Computed values

DFT-r2SCAN predicts that TlTaS$_{3}$ (space group Pnma) has a magnetic moment per atom of 0.00 μB/atom. optB86b-vdW predicts that TaTeSe (space group R3m) has a magnetic moment per atom of 0.00 μB/atom. DFT-r2SCAN gives LiPr$_{2}$Ni$_{2}$ (space group P4/mbm) (remark: 4f moments left out) a magnetic moment per atom of 0.00 μB/atom. BEEF-vdW gives 2H delafossite YCuO$_{2}$ a magnetic moment per atom of 0.00 μB/atom. DFT-r2SCAN predicts that RaSrO$_{2}$ (space group P6$_{3}$/mmc) has a magnetic moment per atom of 0.00 μB/atom. DFT-r2SCAN predicts that Cs$_{3}$Sc(AsO$_{4}$)$_{2}$ (space group P$\bar{3}$m1) has a magnetic moment per atom of 0.00 μB/atom. rev-vdW-DF2 predicts that ordered Sn$_{0.5}$Ge$_{0.5}$S (space group Pmc2$_{1}$) has a magnetic moment per atom of 0.00 μB/atom. HSE06+D3 predicts that LiReO2F4 (space group P-421m) has a magnetic moment per atom of 0.00 μB/atom. DFT-r2SCAN predicts that La$_{3}$Nb$_{2}$N$_{6}$ (space group I4/mmm) has a magnetic moment per atom of 0.00 μB/atom. DFT-r2SCAN predicts that Ba2ZnGe2OSe2S4 (space group P-421m) has a magnetic moment per atom of 0.00 μB/atom. DFT-r2SCAN predicts that LaCoGe (space group Pnma) has a magnetic moment per atom of 0.00 μB/atom. DFT-r2SCAN gives YIn(PO4)2 (space group I-4m2) a magnetic moment per atom of 0.00 μB/atom. DFT-r2SCAN gives LiMg$_{2}$TcH$_{6}$ (space group R$\bar{3}$) a magnetic moment per atom of 0.00 μB/atom. DFT-r2SCAN gives Ta$_{3}$Si (space group P4$_{2}$/n) a magnetic moment per atom of 0.00 μB/atom. DFT-r2SCAN predicts that Heusler Fe$_{2}$VSi has a magnetic moment per atom of 0.00 μB/atom. DFT-r2SCAN gives ordered Mg$_{0.5}$Zn$_{2.5}$N$_{2}$ (space group Pmmn) a magnetic moment per atom of 0.00 μB/atom. r2SCAN+rVV10 gives Mg$_{2}$PoTe (space group R$\bar{3}$m) a magnetic moment per atom of 0.00 μB/atom. r2SCAN+rVV10 gives Nb2Mo2O11 (space group C2/m) a magnetic moment per atom of 0.00 μB/atom. DFT-r2SCAN predicts that platinum monoboride (PtB) (space group Cmcm) has a magnetic moment per atom of 0.00 μB/atom. rev-vdW-DF2 gives Zr$_{2}$CBr$_{2}$ (space group R$\bar{3}$m) a magnetic moment per atom of 0.00 μB/atom. r2SCAN+rVV10 predicts that BaCd$_{2}$I$_{6}$ (space group Cmmm) has a magnetic moment per atom of 0.00 μB/atom. DFT-r2SCAN gives LiAl$_{3}$Ti$_{2}$O$_{9}$ (space group P$\bar{3}$) a magnetic moment per atom of 0.00 μB/atom. DFT-r2SCAN predicts that inverse spinel magnesium orthotitanate (space group Imma) has a magnetic moment per atom of 0.00 μB/atom. DFT-r2SCAN predicts that tin(IV) pyrophosphate (SnP$_{2}$O$_{7}$) (space group P6$_{3}$/m) has a magnetic moment per atom of 0.00 μB/atom.